Calculated properties

r2SCAN+rVV10 predicts that the etch step (*O)2SiF2 + CF2(g) → (*O)SiF2-CF2-*O (CF2 inserting into the Si-O back bond; once the site has reacted with 1 HF) on amorphous SiO2 with a surface OH density of 4.1 nm⁻² (site with one Si having initial d(Si–F) = 1.57, 1.58 Å and d(Si–O) = 1.59, 1.61 Å, breaking the 1.61 Å bond, cell area 1.45 nm²) (remark: one patch of a glass that a learned potential made; one site of one small amorphous model; the surface is metastable, as it has a lower form; charges from the smooth valence density) has a net Bader charge on the atoms originating from the gas, with the products adsorbed of -0.12 e. r2SCAN+rVV10 predicts that the etch step (*N)2HfF2 + H2O(g) → (*N)HfF2(OH) + *NH (H2O breaking the Hf-N back bond; once the site has reacted with 1 HF; Hf in place of the reacting Si atom; the site also has a dative bond to *NH; the site also has a dative bond to *NH2) on β-Si3N4(0001) slab capped with 6.0 NH2/nm² and 6.0 NH/nm² (cell area 1.50 nm²) (remark: charges from the smooth valence density) has a net Bader charge on the atoms originating from the gas, with the products adsorbed of -0.19 e.